Computed values

| Compound | Symmetry | Case | Functional | Result |
|---|---|---|---|---|
| MnAl | Pm-3m | - | PBEsol+DMFT | largest screened d-shell local moment in the paramagnetic phase 2.480 μB; largest equal-time local magnetic moment of any d shell 2.913 μB |
| Fe5Co2Pt2Ni | P4mm | - | PBEsol+DMFT | largest screened d-shell local moment in the paramagnetic phase 2.738 μB; largest equal-time local magnetic moment of any d shell 2.913 μB |
| Ir2Co | C2/m | - | PBEsol+DMFT | largest screened d-shell local moment in the paramagnetic phase 0.678 μB; largest equal-time local magnetic moment of any d shell 1.623 μB; mass enhancement factor 1.623 |
| LaCrF6 | Fm-3m | point defect Cl_F, 1 in every 24 substituted | PBEsol+DMFT | largest screened d-shell local moment in the paramagnetic phase 2.946 μB; largest equal-time local magnetic moment of any d shell 3.040 μB |